{"compound": "Al–C2H5 bond cleavage in adsorbed Al(C2H5), giving Al* + C2H5*, on Al/Rh-terminated RhAl(110)", "method": "r2SCAN+rVV10//rev-vdW-DF2", "remark": "the same calculation in rev-vdW-DF2 missed its lab check", "activation energy (E_a) relative to the adsorbed reactant state [eV]": 1.44}
{"compound": "amorphous gallium zinc oxide (Ga:Zn = 2:1 in atomic ratio) with interstitial oxygen", "system": "at a site where it rests at charge 0 as a peroxide ion, with O bonded to Ga at 1.86 Å, Ga at 1.92 Å, and O bonded to Ga at 2.04 Å, Zn at 2.11 Å", "method": "HSE06 (relaxed in HSE06)", "remark": "a learned potential made the glass; not checked against measurements, and a related check on crystals missed; the RPA puts such levels lower in energy; one site in one model", "(-2/0) defect level below the bottom of the conduction band [eV]": 1.81}
{"compound": "the gas-phase dissociation Al(nPr)Cl2 → AlCl2 + nPr", "method": "PBE0-D3(BJ)//ωB97X-D3(BJ)", "remark": "not checked against measurements", "BDE(0 K) [eV]": 3.22}
{"compound": "bixbyite In2O3", "space_group": "Ia-3", "system": "Zn on In's site next to a vacancy of In, charge -1, spin 1/2, on the In site with 6 O at a mean 2.18 Å and the In site with 6 O at a mean 2.19 Å, about C1 symmetry", "method": "PBEsol on HSE06 geometries", "integrated spin density summed over all In sites [electrons]": 0.00, "integrated spin density summed over all O sites [electrons]": 1.00, "integrated spin density summed over all Zn sites [electrons]": 0.00}
{"compound": "gas-phase dissociative ionization e⁻ + TeH(OSiMe3) → TeH⁺ + OSiMe3 + 2 e⁻", "method": "CCSD(T)//ωB97X-D3(BJ)", "remark": "not checked against measurements", "thermodynamic threshold energy at 0 K [eV]": 11.72}
{"compound": "W_4 on β-Si3N4(10-10) (4.5 NH2 nm⁻² and 4.5 NH nm⁻²)", "system": "lowest form found, unreacted with the surface", "method": "r2SCAN+rVV10", "remark": "this method missed its lab check; rests on an intact structure that is metastable against reacting with the surface", "energy per atom relative to the bulk metal [eV]": 3.98, "binding energy per atom relative to free atoms (positive = bound) [eV]": 4.37, "E_2 + E_2 − E_N (adsorbed clusters, N the total number of atoms) [eV]": 5.34}
{"compound": "conversion of adsorbed MoO(NH) to adsorbed Mo(OH)N on Mo/N-terminated β-Mo2N(001)", "method": "rev-vdW-DF2", "remark": "this method missed its lab check", "activation energy (E_a) relative to the adsorbed reactant state [eV]": 2.82}
{"compound": "InGaZnO4 in the amorphous state", "system": "Zn atom (bonded to 5 O; 3.62 Å from the defect) at an O vacancy holding one H (charge +1; as H on metal; the missing O was bonded to 2 In and 1 Zn; nearest metals In at 2.1 Å, In at 2.1 Å, Zn at 2.3 Å, Ga at 2.9 Å and Zn at 3.1 Å)", "method": "r²SCAN", "remark": "not checked against measurements; a learned potential made the glass; the structure isn't a minimum in HSE06; without the cell's charged background, about 0.2 eV higher per unit of positive charge; with the core hole its sign may differ", "Zn 1s BE shift (initial state only) vs. mean Zn BE of the defect-free film [eV]": 0.14, "Zn 1s BE shift (initial state only, same atom, defective minus pristine) [eV]": 0.10}
{"compound": "ordered Hf0.5Zr0.5O2", "space_group": "Pc", "system": "Al–vacancy defect pair (Al_Hf–V_O), polar orthorhombic phase, Hf and Zr in alternate (001) planes, charge +2, spin 1/2, on the O site with 2 Hf and 2 Zr at a mean 2.19 Å, about C1 symmetry", "method": "r2SCAN on HSE06 geometries", "integrated spin density summed over all Al sites [electrons]": -0.01, "integrated spin density summed over all Hf sites [electrons]": -0.01, "integrated spin density summed over all O sites [electrons]": 1.03, "integrated spin density summed over all Zr sites [electrons]": -0.01}
{"compound": "bare Ru(0001)", "system": "(cyclopentadienyl)tris(dimethylamido)hafnium adsorbed on a full inhibitor layer of N,N-dimethylaniline (bound by PhNMe2 → C8H10N* + ½ H2; 1.9 per nm²), 1.57 nm² cell", "method": "transition-state theory on rev-vdW-DF2//r2SCAN+rVV10", "remark": "not checked against measurements; with estimated vibrations", "log10[k_des,mol (s⁻¹)] at 150 °C": 12.4}
{"compound": "monoclinic HfO2", "space_group": "P21/c", "system": "N interstitial, net spin 0 μB at charge +3 and 1 μB at charge +2", "method": "HSE06", "(+2/+3) defect level above the top of the valence band [eV]": 0.94, "(+2/+3) defect level below the bottom of the conduction band [eV]": 4.78}
{"compound": "InAs (F-43m) at a substitutional C doping level of 5.6×10²⁰ cm⁻³ (As-site dopant fraction x = 3.12%)", "system": "periodic array of neutral dopants, at the undoped r2SCAN+rVV10 lattice, no spin-orbit coupling", "method": "LAK on r2SCAN geometries", "remark": "not checked against measurements", "VBM position above E_F [eV]": 0.166, "depth of the Fermi level below the CBM [eV]": 0.653}